Calculated properties

HSE06 with spin-orbit coupling predicts that Cu3NbTe2Se2 (space group #35) has a proportion of conduction band edge spin polarization along one axis, HSE06 hybrid functional of 97 %, a spin splitting at the bottom of the conduction band with the HSE06 hybrid functional of 0.000 meV, a bandgap calculated using HSE06 with SOC of 1.57 eV, a HSE06 VB-edge uniaxial spin fraction of 76 %, a HSE06 spin splitting at the valence band maximum of 8 meV and a VBM k-linear spin-splitting strength (HSE06+SOC) of 0.28 eV Å.